DFT results

- the reaction Ta(NH)F2* → Ta(NH)F* + F* on N-terminated ε-TaN(10-11): optB88-vdW//rev-vdW-DF2 (remark: this method puts whole depositions too far uphill) reaction energy E_rxn, non-interacting separate adsorbates -0.20 eV
- short-circuited Pt(111)/wurtzite Ga0.67Sc0.33N(0001)/Pt(111) capacitor, MFM stack with abrupt interfaces, single-domain FE of 8 cation layers, lower-fraction cation in ordered zigzag chains, FCC platinum strained to the FE lattice: r²SCAN+rVV10 (remark: not checked against measurements) normal component of the electric field within the film (negative if directed against the polarisation) 1.5 MV/cm